Calculated properties

HSE gives the In_Hf–In_Hf complex in monoclinic HfO2 a complex binding energy for E_F = E_v + E_g/2 (positive if bound) of -0.17 eV, a complex binding energy for n-type limit, E_F = E_c (positive if bound) of -0.17 eV and a complex binding energy for neutral pair from neutral constituents (positive if bound) of 1.28 eV.

HSE gives the Cl_O–F_O complex in beta-Ga2O3 a complex binding energy for (Cl_O-F_O)^{••} formed from Cl_O^{•} + F_O^{•} (positive if bound) of -0.22 eV.

HSE predicts that Ga on Si's site next to Hf on Si's site in alpha-quartz SiO2 (P3221) (remark: Ga_Si–Hf_Si(+1) has rearranged away from the named sites; the host may rearrange around Ga_Si–Hf_Si(+1)) has a complex binding energy for (Ga_Si-Hf_Si)^{•} formed from Ga_Si^{•} + Hf_Si^{×} (positive if bound) of 0.39 eV.

HSE predicts that B on Si's site next to B on Si's site in 4H-SiC (P63mc) has a complex binding energy for (B_Si-B_Si)^{×} formed from B_Si^{×} + B_Si^{×} (positive if bound) of 0.91 eV, a complex binding energy for (B_Si-B_Si)′ formed from B_Si′ + B_Si^{×} (positive if bound) of 0.26 eV and a complex binding energy for (B_Si-B_Si)′′ formed from B_Si′ + B_Si′ (positive if bound) of -0.57 eV.

HSE predicts that the Mg_Zr–Ti_Zr complex in monoclinic ZrO2 has a complex binding energy for (Mg_Zr-Ti_Zr)^{×} formed from Mg_Zr^{×} + Ti_Zr^{×} (positive if bound) of 0.22 eV, a complex binding energy for (Mg_Zr-Ti_Zr)′′ formed from Mg_Zr′′ + Ti_Zr^{×} (positive if bound) of 0.23 eV and a complex binding energy for (Mg_Zr-Ti_Zr)′′′ formed from Mg_Zr′′ + Ti_Zr′ (positive if bound) of -0.31 eV.

HSE gives the O_N–Si_Al complex in wurtzite AlN (P63mc, #186) a complex binding energy for p-type limit, E_F = E_v (positive if bound) of -1.11 eV, a complex binding energy for E_F = E_v + E_g/2 (positive if bound) of -1.11 eV, a complex binding energy for n-type limit, E_F = E_c (positive if bound) of 1.44 eV and a complex binding energy for neutral pair from neutral constituents (positive if bound) of 2.16 eV.

HSE gives O on N's site next to Sc on Ga's site in wurtzite GaN (P63mc) a complex binding energy for (O_N-Sc_Ga)^{•} formed from O_N^{•} + Sc_Ga^{×} (positive if bound) of 0.35 eV.

HSE predicts that the H_i–O_i complex in α-Al2O3 has a complex binding energy for E_F = E_v + E_g/2 (positive if bound) of 1.42 eV and a complex binding energy for neutral pair from neutral constituents (positive if bound) of 2.75 eV.

r²SCAN gives Sr on Hf's site next to Y on Zr's site in HfZrO4 (Pc) (an ordered alloy) (remark: the host may rearrange around Sr_Hf–Y_Zr(+1); the host may rearrange around Sr_Hf(+2)) a complex binding energy for (Sr_Hf-Y_Zr)^{•} formed from Sr_Hf^{••} + Y_Zr′ (positive if bound) of 0.28 eV.

HSE predicts that the N_O–Sn_In complex in monoclinic InGaZnO4 (P2/m, #10) (alloy in an ordered configuration) has a complex binding energy for (N_O-Sn_In)^{•} formed from N_O^{×} + Sn_In^{•} (positive if bound) of -0.63 eV and a complex binding energy for (N_O-Sn_In)^{×} formed from N_O′ + Sn_In^{•} (positive if bound) of 0.56 eV.

HSE predicts that the N_O–Y_La complex in hexagonal La2O3 (remark: the host may rearrange around N_O–Y_La(+3); the host may rearrange around N_O(+3); N_O(+3) may not be converged) has a complex binding energy for (N_O-Y_La)^{•••} formed from N_O^{•••} + Y_La^{×} (positive if bound) of 0.52 eV.

HSE gives the C_S–Ti_Mo complex in molybdenite (MoS2) (P63/mmc, #194) a complex binding energy for p-type limit, E_F = E_v (positive if bound) of 0.21 eV, a complex binding energy for E_F = E_v + E_g/2 (positive if bound) of -0.08 eV, a complex binding energy for n-type limit, E_F = E_c (positive if bound) of -0.92 eV and a complex binding energy for neutral pair from neutral constituents (positive if bound) of 0.21 eV.

HSE gives the F_O–Mg_In complex in bixbyite In2O3 a complex binding energy for (F_O-Mg_In)^{•} formed from F_O^{•} + Mg_In^{×} (positive if bound) of 0.28 eV and a complex binding energy for (F_O-Mg_In)^{×} formed from F_O^{•} + Mg_In′ (positive if bound) of 0.68 eV.

r²SCAN gives S on Ge's site next to S on Ge's site in diamond-cubic Ge (Fd-3m) a complex binding energy for (S_Ge-S_Ge)^{••} formed from S_Ge^{•} + S_Ge^{•} (positive if bound) of 1.88 eV.